Computed values

TiW2CN2 (Amm2)
functional: DFT-PBEsol
lowest optical phonon at the zone centre (negative if imaginary): 145.3 cm⁻¹

tetragonal Nb5Mo3 (P4/mmm)
functional: DFT-HSE06
lowest optical phonon at the zone centre (negative if imaginary): 42.09 cm⁻¹